Calculated properties

A (101)-oriented surface of Sc5Au4In (space group P4/mmm, No. 123) (13.2 Å thick film) was studied in HSE, where its density of states within about 0.2 eV of the Fermi level equals 0.422 states/eV per atom.

A (100)-oriented surface of LaAu2ZnGa (space group I-4m2, No. 119) (8.6 Å thick film) was studied in OFR2, where its density of states within about 0.2 eV of the Fermi level equals 0.696 states/eV per atom.

Within WC, YCoAl2 (space group Cmcm) is found to have a density of states within about 0.2 eV of the Fermi level of 0.776 states/eV per atom.

Ni4ZnAl (space group C2/m, No. 12) was studied in LDA, where its density of states within about 0.2 eV of the Fermi level equals 0.759 states/eV per atom.

A (11-20)-oriented surface of SrCu3 (space group R-3m, No. 166) (8.3 Å thick film) was studied in rev-vdW-DF2, where its density of states within about 0.2 eV of the Fermi level equals 0.414 states/eV per atom.

Mo4Cr3 (space group I4/mmm, No. 139) was studied in r²SCAN, where its density of states within about 0.2 eV of the Fermi level equals 0.622 states/eV per atom.

The (110) surface of MoMnFeAl (space group F-43m) (6.1 Å film) was studied in GGA-PBEsol, where its density of states within about 0.2 eV of the Fermi level equals 0.930 states/eV per atom, its spin polarisation near the Fermi level equals -14.34 % and its largest spin moment on one atom equals 2.579 μB.

Within HSE, a (100)-oriented surface of Co3Ni8 (space group C2/m, No. 12) (3.8 Å thick film) is found to have a density of states within about 0.2 eV of the Fermi level of 0.194 states/eV per atom, a spin polarisation near the Fermi level of 20.09 % and a largest spin moment on one atom of 2.272 μB.